First-principles data

1. diamond-cubic germanium (space group Fd$\bar{3}$m, cubic), H-Ga pair (H$_{\mathrm{i}}$–Ga$_{\mathrm{Ge}}$), at the measured lattice, charge 0: r²SCAN (remark: such values missed their lab check; one k-point can split like atoms by about 0.3 eV) Ge 2p binding energy shift relative to defect-free bulk in the initial-state approximation (single atom 2.4 Å from the defect centre) 0.14 eV, Ge 2p binding energy shift relative to defect-free bulk in the initial-state approximation (single atom 2.6 Å from the defect centre) -0.30 eV, ΔE$_{B}$(Ge 2p) relative to the perfect crystal (initial state, mean of 2 atoms 2.7 Å from the defect centre) -0.31 eV, ΔE$_{B}$(Ge 2p) relative to the perfect crystal (initial state, mean of 3 atoms 3.8 Å from the defect centre) 0.05 eV, ΔE$_{B}$(Ge 2p) relative to the perfect crystal (initial state, mean of 4 atoms 4.0 Å from the defect centre) -0.01 eV, Ge 2p binding energy shift relative to defect-free bulk in the initial-state approximation (single atom 4.3 Å from the defect centre) -0.07 eV